Simulation summary

We ran DFT (PBE) on rock-salt MgSe (space group Fm-3m) and found that its computed min. direct gap is 2.428 eV. When MgSe (zinc blende, F-43m) is measured, the band gap is 4.05 eV (300 K).
When phosphorus incorporated on the selenium sublattice in Al2SeS (space group P-6m2, hexagonal) (12.5% P doping) is calculated with r2SCAN+D3(BJ), the largest atomic spin magnetic moment is 0.166 Bohr magnetons.
We ran DFT (PBE) on a nanosheet of ZnAl2P2I2 and found that its computed Eg is 1.76 eV.
When a sheet of PbBr2 (space group P63mc) (1 layer) is calculated with rev-vdW-DF2, the mean NN distance is 3.057 Å, the z_max − z_min of the atomic positions is 3.418 Å and the lattice constant a is 4.390 Å.
When IrCu (space group P4/mmm, tetragonal) is calculated with DFT (r2SCAN), the density of states N(E) averaged over approximately EF ± 0.2 eV is 1.444 states/eV per atom and the avg. Fermi velocity vF is 3.611 10⁵ m/s.
We ran PET-OMAD-S (machine-learned potential) on the (11-20) surface of PbSiC2 (space group R3m) (6.8 Å film) and found that its surface formation energy is 0.39 J/m².
When GaFe3O6 (space group R3, rhombohedral) is calculated with DFT (PBEsol), the V/N is 9.2 Å3/atom.
When a neutral sulfur monovacancy (site 3 of 4) in WMo3S4Se4 (space group P3m1, trigonal) (36-atom cell, μi = μi(pure element)) is calculated with DFT (PBEsol) (remark: doubtful: it includes the strain energy of another functional's geometry), the E_form is 3.30 eV.
We ran PBE+D3(BJ) on WVS4 (space group P-6m2, hexagonal) and found that its density of states N(E) averaged over approximately EF ± 0.4 eV is 0.294 states/eV per atom, its degree of spin polarisation around EF is -20.16 %, its polycrystalline shear modulus in the Voigt-Reuss-Hill approximation is 41.88 GPa, its E_VRH is 101.9 GPa, its stiffness matrix element C11 is 218.6 GPa and its stiffness matrix element C12 is 49.85 GPa.
We ran DFT (PBEsol) on neutral interstitial arsenic in Al4AsP3 (space group P-43m, cubic) (supercell size: 32 atoms) (remark: doubtful: the moment doesn't fit the electron count, so bands are partly filled on this k-mesh) and found that its total spin magnetic moment of the cell is 0.849 Bohr magnetons and its largest atomic spin magnetic moment is 0.114 Bohr magnetons.
When the (100) surface of GaAl2As3 (space group I-4m2) (8.0 Å film) is calculated with DFT (LDA), the electron affinity χ is 4.24 eV.
When GeSiO4 (space group Pc, monoclinic) is calculated with DFT (PBEsol), the lattice constant a is 5.023 Å, the lattice parameter b is 5.102 Å, the c-axis lattice parameter is 8.624 Å, the calculated density is 3.042 g/cm³, the mean NN distance is 1.645 Å and the conventional unit-cell parameter β is 125.6 deg.
When Al5P3Sb2 (space group C2, monoclinic) is calculated with DFT (PBE), the calculated density is 3.243 g/cm³, the mean NN distance is 2.451 Å, the lattice constant a is 12.88 Å, the lattice parameter b is 5.786 Å, the c-axis lattice parameter is 9.118 Å and the conventional unit-cell parameter β is 134.7 deg.
We ran SCAN on tellurium incorporated on the arsenic sublattice (site 2 of 3) in Al2PAs (space group Pm, monoclinic) (1 out of 6) (remark: doubtful) and found that its total spin magnetic moment of the cell is 0.383 Bohr magnetons and its largest atomic spin magnetic moment is 0.009 Bohr magnetons.
When YSc3InN5 (space group Cm, monoclinic) is calculated with DFT (LDA), the lattice constant a is 10.58 Å, the lattice parameter b is 3.225 Å and the c-axis lattice parameter is 7.890 Å.
We ran DFT (LDA) on BaSrTiSnO6 (space group F-43m, cubic) and found that its εs is 38.1.
We ran DFT (PBEsol) on the (110) surface of Heusler FeCo2In (space group Fm-3m) (8.3 Å film) and found that its density of states N(E) averaged over approximately EF ± 0.2 eV is 0.922 states/eV per atom, its degree of spin polarisation around EF is -41.12 % and its largest atomic spin magnetic moment is 2.759 Bohr magnetons.
When a (110)-oriented TiAl surface (space group Pmmm, orthorhombic) (9.5 Å thick layer) is calculated with DFT (LDA), the density of states N(E) averaged over approximately EF ± 0.2 eV is 1.148 states/eV per atom.
We ran rSCAN on neutral antisite aluminum on the indium sublattice in CdAlInTe4 (space group I-4, tetragonal) (supercell size: 35 atoms) and found that its computed largest eigenvalue gap in the neighborhood of the Fermi level is 1.843 eV and its computed electronic gap between occupied and empty levels is 1.843 eV.
We ran HSE06@PBE on a neutral sulfur monovacancy (site 2 of 4) in MgZn5S4Te2 (space group P3m1, trigonal) (supercell size: 36 atoms) and found that its computed largest eigenvalue gap in the neighborhood of the Fermi level is 1.126 eV and its computed electronic gap between occupied and empty levels is 1.126 eV.
When tin incorporated on the aluminum sublattice in NaAlSi (space group P4/nmm, tetragonal) (1 out of 8) is calculated with DFT (r2SCAN), the ΔE_sub is 1.15 eV.
When Zr2Sn2S7Se (space group P3m1) is calculated with PET-OMat-S+D3(BJ) (machine-learned potential), the stiffness matrix element C44 is 9.84 GPa and the Poisson's ratio (Voigt–Reuss–Hill average) is 0.245.
When a sheet of SnGeS2Se2 (space group Pm) (3 layers) is calculated with vdW-DF-C09 (remark: doubtful), the electron affinity χ is 5.57 eV.
We ran DFT (PBEsol) on Heusler VMn2Al (space group Fm-3m, cubic) (remark: doubtful) and found that its magnetic moment is 0.49 μ_B/atom. As measured, it has a saturation moment per atom of 0.455 μB (L2_1).
We ran PET-OMAD-S (machine-learned potential) on Ba2ScTaS6 (space group R-3, rhombohedral) and found that its heat of formation is -1.75 eV/atom.
We ran PET-OMat-S (machine-learned potential) on W3Mo2Ge4Si6 (space group I4mm, tetragonal) and found that its stiffness matrix element C44 is 145.2 GPa and its Poisson's ratio (Voigt–Reuss–Hill average) is 0.199.
We ran DFT (PBE) on a neutral As vacancy (site 3 of 4) in GaAl4PAs4 (space group R3m) (40-atom cell) (remark: doubtful: the moment doesn't fit the electron count, so bands are partly filled on this k-mesh) and found that its total spin magnetic moment of the cell is 0.778 Bohr magnetons and its largest atomic spin magnetic moment is 0.054 Bohr magnetons.
We ran WC on the (100) surface of CuSeS (space group Pca21) (9.0 Å film) and found that its WF is 5.25 eV.
When HgMnTe2 (space group P-4m2, tetragonal) is calculated with DFT (PBE), the lattice constant a is 4.578 Å and the c-axis lattice parameter is 6.390 Å.
We ran r2SCAN+D3(BJ) on Sb2OS2 (space group C2/m, monoclinic) and found that its lattice constant a is 10.96 Å, its lattice parameter b is 4.030 Å, its c-axis lattice parameter is 10.11 Å, its calculated density is 4.930 g/cm³, its mean NN distance is 2.285 Å and its conventional unit-cell parameter β is 102.4 deg. Measurements on Sb2OS2 (C2/m) find a density of 4.68 g/cm³ (kermesite).
When a (110)-oriented YSc4N5 surface (space group I4/mmm, tetragonal) (4.6 Å thick layer) is calculated with DFT (PBEsol), the computed Eg is 0.21 eV.
We ran DFT (PBE) on zinc-blende GeC (space group F-43m, cubic) and found that its bulk modulus B0 is 177 GPa.